Calculated properties

1. BiSc2WO8 in Cmmm: r²SCAN Re(ε) at 633 nm 5.2, imaginary part of the relative permittivity at 633 nm 0.70